First-principles data

## cubic perovskite strontium ferrate(IV), +4.5% strain applied along the [001] axis
vdW-DF results
frequency of the lowest Γ-point optical mode (negative values denote imaginary frequencies): -86.40 1/cm

## AuNiO2 (P63/mmc)
DFT (PBEsol) results
frequency of the lowest Γ-point optical mode (negative values denote imaginary frequencies): 58.05 1/cm

## L12 CrPt3 (No. 221), +1.5% biaxial strain parallel to (001), zero out-of-plane strain
BEEF-vdW results
frequency of the lowest Γ-point optical mode (negative values denote imaginary frequencies): 102.7 1/cm

## Cd3SeC3 (No. 187)
DFT (PBEsol) results
frequency of the lowest Γ-point optical mode (negative values denote imaginary frequencies): -336.9 1/cm

## BaMgPH (P63mc), -3% biaxial strain in the (0001) plane, other dimensions held
DFT (PBEsol) results
frequency of the lowest Γ-point optical mode (negative values denote imaginary frequencies): 70.49 1/cm
⟨ε_∞⟩: 7.325
static refractive index n(0) averaged over directions: 2.706

## Ta2AuAl (No. 139)
HSE06 hybrid DFT results
frequency of the lowest Γ-point optical mode (negative values denote imaginary frequencies): 100.3 1/cm

## thortveitite (scandium disilicate), +1% strain applied along the [001] axis
DFT (PBEsol) results
frequency of the lowest Γ-point optical mode (negative values denote imaginary frequencies): 137.2 1/cm
⟨ε_∞⟩: 3.596
static refractive index n(0) averaged over directions: 1.896
observed: unstrained Sc2Si2O7 (thortveitite, C2/m): refractive index 1.793 (single crystal, at 589 nm, middle principal value)

## Na4InI5 (Immm)
HSE06 hybrid DFT results
frequency of the lowest Γ-point optical mode (negative values denote imaginary frequencies): 27.34 1/cm

## Li2SrTiO4 (I-42m)
PBEsol+D3(BJ) results
frequency of the lowest Γ-point optical mode (negative values denote imaginary frequencies): 191.2 1/cm
⟨ε_∞⟩: 3.771
static refractive index n(0) averaged over directions: 1.942
birefringence Δn (n_e − n_o): 0.033

## GaAlB3N5 (No. 160), at 20 GPa
HSE06 hybrid DFT results
frequency of the lowest Γ-point optical mode (negative values denote imaginary frequencies): 119.3 1/cm

## AlS (P63/mmc), at 6 GPa
PET-OMAD-S+D3(BJ) (machine-learned potential) results
frequency of the lowest Γ-point optical mode (negative values denote imaginary frequencies): 62.20 1/cm

## Hf4GaGeC2 (No. 187)
DFT (PBEsol) results
frequency of the lowest Γ-point optical mode (negative values denote imaginary frequencies): 55.99 1/cm
e-ph resistivity at room temperature (I ∥ ab): 17.77 micro-ohm cm
phonon-limited electrical resistivity ρ_c at room temperature: 30.48 micro-ohm cm
electron-phonon coupling constant λ: 0.321
mean free path of electrons at room temperature: 9.116 nm

## AgInSTe (No. 9)
r2SCAN meta-GGA results
frequency of the lowest Γ-point optical mode (negative values denote imaginary frequencies): 30.29 1/cm

## TiSeTe (No. 164)
r2SCAN+D3(BJ) results
frequency of the lowest Γ-point optical mode (negative values denote imaginary frequencies): 28.96 1/cm

## TiGaSi (No. 63), +1.6% strain applied along the [010] axis
r2SCAN meta-GGA results
frequency of the lowest Γ-point optical mode (negative values denote imaginary frequencies): 104.4 1/cm

## Sc2AuIn (P4/mmm), at 2 GPa
HISS results
frequency of the lowest Γ-point optical mode (negative values denote imaginary frequencies): 74.33 1/cm

## Ti3MoRu2 (No. 65)
DFT (PBEsol) results
frequency of the lowest Γ-point optical mode (negative values denote imaginary frequencies): 145.2 1/cm

## CaCu5-type SrPt5, under biaxial strain of +2.4% in the (10-10) plane
CHGNet 0.3.0 (machine-learned potential) results
frequency of the lowest Γ-point optical mode (negative values denote imaginary frequencies): 44.14 1/cm

## SrHfP2O8 (No. 12)
DFT (PBEsol) results
frequency of the lowest Γ-point optical mode (negative values denote imaginary frequencies): -38.16 1/cm
⟨ε_∞⟩: 3.033
static refractive index n(0) averaged over directions: 1.742

## Zr2V3Al (No. 166)
SevenNet-0 (machine-learned potential) results
frequency of the lowest Γ-point optical mode (negative values denote imaginary frequencies): 58.93 1/cm

## BaHN (I4mm)
SevenNet-l3i5 (machine-learned potential) results
frequency of the lowest Γ-point optical mode (negative values denote imaginary frequencies): 138.8 1/cm

## Ti4SiO (No. 10)
vdW-DF2 results
frequency of the lowest Γ-point optical mode (negative values denote imaginary frequencies): -40.07 1/cm

## NbMo2Si6 (No. 21), under biaxial strain of -1% in the (001) plane
SevenNet-0 (machine-learned potential) results
frequency of the lowest Γ-point optical mode (negative values denote imaginary frequencies): 97.21 1/cm

## Ca2ZnSSe2 (No. 36)
DFT (PBEsol) results
frequency of the lowest Γ-point optical mode (negative values denote imaginary frequencies): 65.32 1/cm
⟨ε_∞⟩: 5.025
static refractive index n(0) averaged over directions: 2.242